H$_{2}$* on Si-terminated tetragonal WSi$_{2}$(112) with F* preadsorbed at 7.2 nm⁻², surface cell area 1.24 nm²; optB88-vdW//rev-vdW-DF2 (remark: the same calculation in rev-vdW-DF2 missed its lab check on clean surfaces; the surface itself rearranges; may include a further rebuilding of the surface); chemisorption or physisorption energy (negative if bound): -0.12 eV; change in E$_{ads}$ with respect to the pristine surface (positive = less strongly bound): -0.04 eV